Calculated properties

compound; method; log10 of the forward rate constant in s⁻¹ (200 °C); log10 of the forward rate constant in s⁻¹ (300 °C); log10 of the forward rate constant in s⁻¹ (400 °C); log10 of the backward rate constant in s⁻¹ (300 °C, per site at unit coverages)
CCCC* dissociation into CCC* and C* on the Si-terminated Mo3Si(110) surface; harmonic transition-state theory on RPBE//rev-vdW-DF2; -3.6; -0.6; 1.6; 7.3